formula; space group; system; functional; remark; magnetic moment per atom [μB/atom]
CoNi2Al2; -; (10-11) surface slab, about 9 Å thick, orientation given in the ordered crystal's axes, with silicon in place of the outermost aluminum; r2SCAN meta-GGA; -; 0.24
Fe5Ir7; Cmmm, no. 65; -; DFT (PBEsol); not the ground state; 0.70
Sc4FeZn3(110) surface; P4/mmm, no. 123; d_slab = 6.8 Å; HSE06 hybrid DFT; -; 0.01
Er2RuAu3Sn2; P-4m2, no. 115; -; DFT (PBEsol); -; 0.67
CoPt2Ni; Pmm2, no. 25; -; r2SCAN meta-GGA; -; 0.92
Sc2Fe3Cu; P63/mmc; -; r2SCAN+rVV10; -; 0.94
Ti5NiGa4(101) surface; P4/mmm, no. 123; d_slab = 11.0 Å; r2SCAN+rVV10; doubtful; 0.22
MnFeNiGa(110) surface; F-43m, no. 216; d_slab = 8.0 Å; r2SCAN meta-GGA; -; 1.45
YMnSiN; -; (100) surface slab, ≈7-Å-thick layer, indices in the ordered crystal's lattice basis; DFT (PBEsol); -; 0.46
L21 ZrCo2Al(110) surface; -; d_slab = 8.5 Å; DFT-LDA; -; 0.00
Co6NiAgCu4; Cm, no. 8; -; r2SCAN meta-GGA; -; 0.99
LaFeO3; R-3c; (11-20) surface, 10.9 Å film; HISS; -; 0.80
CrRh2Te4; C2/m; (110) surface, 3.8 Å film; HSE06 hybrid DFT; -; 0.29
TaMnCo2; Fm-3m; -; r2SCAN+rVV10; -; 1.50
Na3Li2RuO4; C2, no. 5; -; r2SCAN meta-GGA; -; 0.30
vanadium disulfide; Cmce, no. 64; -; r2SCAN+D3(BJ); -; 0.32
Co2Pt2Ni3; P-1, no. 2; -; r2SCAN meta-GGA; -; 1.00
VMnAl2(110) surface; F-43m, no. 216; d_slab = 8.3 Å; DFT-LDA; doubtful; 0.22
CrGaSe3; Cmc21; sheet, 1 layer; SOGGA; -; 0.60
MnAg4Au4Cu2; Cm, no. 8; -; HISS; -; 0.42
Rb2TlFeO4; I-4, no. 82; -; DFT (PBEsol); not the ground state; 0.62
Cu2Mn2Ga2Se5S; P1, no. 1; -; DFT (PBEsol); not the ground state; 0.83
PdNi3(11-20) surface; R-3m, no. 166; d_slab = 7.7 Å; HSE06 hybrid DFT; -; 0.71
trirutile Cr2TeO6(001) surface; -; d_slab = 9.1 Å; DFT (PBEsol); -; 0.44